Calculated properties

Within HISS + transition-state theory with r2SCAN prefactors, interstitial H in a non-crystalline In-Ga-Zn mixed oxide (In:Ga:Zn = 3:1:1 by moles of metal) (N = 168 atoms, sample 3) (remark: a learned potential made the glass; the activation energy is too high, to judge by measurements; corrected for the glass's own relaxation) is found to have a lg(D / cm² s⁻¹) at 100 °C for q = +1 of -19.3, a lg(D / cm² s⁻¹) at 200 °C for q = +1 of -15.2 and a lg(D / cm² s⁻¹) at 300 °C for q = +1 of -12.6.

Within binary-encounter-Bethe (BEB) theory on G0W0 levels//ωB97X-D3(BJ), gaseous Bi(OtBu) (name: (tert-butoxo)bismuth) (remark: not checked against measurements) is found to have an electron-impact ionisation rate coefficient for Maxwellian electrons at kT = 2 eV of 1e-15 m³/s, an electron-impact ionisation rate coefficient for Maxwellian electrons at kT = 3 eV of 6.1e-15 m³/s, an electron-impact ionisation rate coefficient for Maxwellian electrons at kT = 5 eV of 3.2e-14 m³/s and an electron-impact ionisation rate coefficient for Maxwellian electrons at kT = 10 eV of 1.4e-13 m³/s.

Within harmonic transition-state theory on rev-vdW-DF2, the reaction SiH2CH3* → SiHCH3* + H* on Pt(111) (remark: this method missed its lab check on barriers; no saddle was found on the path; a reactant or product has no intact minimum; further bonds break past the saddle) is found to have a log10 of the forward rate constant in s⁻¹ at 200 °C of 13.0, a log10 of the forward rate constant in s⁻¹ at 300 °C of 13.1 and a log10 of the forward rate constant in s⁻¹ at 400 °C of 13.1.

Within r2SCAN+rVV10, a gain peak (mostly the bend of OH bonded to Hf and Si) in the infrared difference spectrum (after less before, reacting groups only, field normal to the surface, 20 cm-1 line width) of the step O-HfCl3* + iPrOH → O-HfCl2(OiPr)* + HCl (earlier: HfCl4 binds at O-H and loses Cl as HCl) on (101)-oriented alpha-cristobalite SiO₂ with 4.9 Q3 Si-OH surface sites per nm² (supercell cross-section 1.6 nm²) (remark: such values missed their lab check in r2SCAN+rVV10; the product may have lower forms) is found to have a harmonic frequency of 1101 1/cm.

Within LAK on r2SCAN geometries, an O atom (bonded to 1 Ga and 2 Zn; 2.56 Å from the defect) at interstitial H (charge -1; as H on metal; nearest metals Zn at 1.6 Å, Zn at 1.8 Å, Ga at 3.2 Å, Ga at 3.4 Å and Zn at 3.5 Å) in non-crystalline Ga-Zn oxide of metal composition Ga:Zn = 1:2 (remark: such values missed their lab check; a learned potential made the glass; usually not the lowest form at this charge; includes a lasting rearrangement of the glass) is found to have a ¹⁷O QCC (C_Q) of 4.23 MHz.

Nb_4 cluster on the hydroxylated (1̄11) surface of monoclinic HfO₂ with 2.3 nm⁻² terminal OH and 2.3 nm⁻² bridging OH (lowest total energy among the structures sampled, no cluster-surface reaction) was studied in rev-vdW-DF2 (remark: the same calculation in r2SCAN+rVV10 missed its lab check; rests on an intact structure that is metastable against reacting with the surface; the program warned about an electronic state), where its per-atom atomisation energy of the adsorbed cluster into gas-phase atoms, leaving the clean slab equals 5.01 eV.

Within LC-ωPBE-D3(BJ)/SMD//B3LYP-D4, the reaction of H₃O⁺(aq) with the SiO₂ model cluster Si(OH)F₂-OSiH₃ that hydrolyzes the Si–O bond (4 extra explicit H2O, [etchant] = 1 M, associative pathway) (remark: this method missed its lab check; probably too high, as the hydronium must stay beside the bond) is found to have a free energy of the pre-reaction complex with respect to the isolated reactants at 25 °C of 21.5 kJ mol⁻¹, a Gibbs free energy change at 25 °C from the separated reactants to transition state 1 (Si-O bond-forming step) of 53.4 kJ mol⁻¹, a ΔG of the first intermediate (adduct) vs. separated reactants at 25 °C of 37.7 kJ mol⁻¹, a ΔG of the second intermediate vs. separated reactants (adduct, 25 °C) of 50.1 kJ mol⁻¹, a Gibbs free energy of the third intermediate (adduct) relative to the separated reactants at 25 °C of 52.4 kJ mol⁻¹ and a free energy of the Si–O bond-breaking transition state TS4 relative to the isolated reactants at 25 °C of 63.9 kJ mol⁻¹.

A Ga atom (bonded to 4 O; 3.69 Å from the defect) at interstitial H (charge -1; as H on metal; nearest metals Zn at 1.8 Å, In at 2.0 Å, Zn at 2.0 Å, Ga at 3.1 Å and Zn at 3.6 Å) in In-Ga-Zn oxide (amorphous, 1:3:2 metal atomic ratio) was studied in r2SCAN meta-GGA (remark: such values missed their lab check; a learned potential made the glass; usually not the lowest form at this charge; includes a lasting rearrangement of the glass), where its gallium-71 quadrupolar coupling C_Q equals 13.5 MHz and its quadrupolar asymmetry parameter ηQ equals 0.67.

Within r2SCAN+rVV10 on rev-vdW-DF2 geometries, an ordered monolayer of the carboxylic acid C13H23F3O2 (R-COOH → RCOO* + ½ H2, R = 12,12,12-trifluorododecyl) on bare Rh(111) (3.22 molecules per nm², 1 per cell) (remark: not checked against measurements) is found to have a SAM formation energy per molecule vs the unfunctionalized surface and gas-phase precursor (negative if exothermic) of -1.98 eV and a WF of the uncoated surface of 5.26 eV.

AlCl₃* on Al-terminated θ-CuAl₂(001) with 2.2 acac/nm² (1.83 nm² cell, acac: acetylacetonate) was studied in rev-vdW-DF2 (remark: the surface itself rearranges; the layer rearranges into a lower form than its reference), where its total net Bader charge summed over the adsorbate atoms equals -1.27 e, its adsorption-induced work function change equals 0.45 eV and its maximum harmonic vibrational wavenumber of the adsorbate equals 461 1/cm.

A Cl atom (in Cl2HSi; bonded to Si, and to Cu of the surface) of reacted SiHCl3 (split into Cl2HSi (on Cu) and Cl (on Cu)) on Cu(100) (clean surface) (adsorbed at a surface density of 0.99 × 10¹⁴ per cm²) was studied in r2SCAN ΔSCF on r2SCAN+rVV10 geometries (remark: not checked against measurements; other products may be lower), where its Cl 2p3/2 binding energy shift relative to Cl bonded to Si in gas-phase SiHCl₃ (work function of the adsorbate-free surface added) equals -3.04 eV, its Cl 2p3/2 BE shift, initial-state part (adsorbate-free surface WF added, reference: Cl bonded to Si in gas-phase SiHCl₃) equals -0.03 eV and its Cl 2p3/2 BE shift due to final-state effects, referenced to Cl bound to Si in SiHCl₃ vapor (WF of the adsorbate-free surface added to the BE) equals -3.01 eV.

Within DFT (PBEsol), polar o-ZrO₂ with 3.12% of the cations replaced by Be and 1.56% of the O sites left vacant as compensation ((001) thin film, in-plane biaxial strain +2%, one Zr₃₁BeO₆₃ quasirandom supercell, homogeneous ferroelectric switching along the polar/spacer layer-exchange path) (remark: not checked against measurements) is found to have an activation barrier for ferroelectric switching of 15.9 meV per formula unit, an energy of the polarization-reversed state with respect to the starting state, for a fixed dopant arrangement of 3.3 meV per formula unit and a half the switched polarization along c of 39.3 μC/cm².

The reaction OH* + N2H4 → NHNH2* + H2O (surface group's replacement) on hydroxylated wurtzite ZnO(0001), with 5.6 bridging OH per nm² (1.08 nm² cell) was studied in r2SCAN+rVV10 (remark: not checked against measurements; a more strongly bound state lies off this path; the polar slab has an unscreened field; the product isn't quite the equation's), where its forward reaction barrier from the adsorbed state equals 0.19 eV and its effective energy barrier including the desorption step (largest climb from any state to any later state) equals 1.30 eV.

Within r2SCAN on r2SCAN+rVV10 geometries, a surface Si atom (bonded to H and 2 Si, and to O of the adsorbate; 1.6 Å below the adsorbate-free surface's top heavy atom) beside reacted N2O (split into N2 (with no bond to the surface) and O (on Si)) on silicon (100) surface (2×1) whose dimers each carry one hydrogen atom and one NH₂ group, with all the groups on the same side of the row (adsorbed at a surface density of 0.85 × 10¹⁴ per cm²) (remark: other products may be lower) is found to have a ground-state QTAIM charge of Si of 1.49 e and an atoms-in-molecules (AIM) charge on Si with the core vacancy present and its charge counted of 0.49 e.

Within optB88-vdW//rev-vdW-DF2, the reaction Zr(cyclo[C(CH2)CHCHCHCH])(CH3O)(MeCp)(CH3)* → Zr(CH3O)(MeCp)(CH3)* + cyclo[C(CH2)CHCHCHCH]* on Si-terminated ZrSi2(021) (axes c < a < b) (remark: this method puts whole depositions too far uphill) is found to have a ΔEr (each adsorbed species calculated separately) of -0.89 eV.

Within r2SCAN meta-GGA, Ga vacancy point defect near the junction of GaN(0001) and Al₀.₂₅Ga₀.₇₅N lattice-coherent with it in the plane (1.6 Å inside GaN from its N-polar (0001̄) interface with Al₀.₂₅Ga₀.₇₅N (interface 2), bonded to 4 N) (remark: one site in one model; a broken-symmetry spin state; the same calculation in HSE06 missed its lab check) is found to have an effective electron correlation energy, U_eff, of the defect in charge state 0 of 0.86 eV.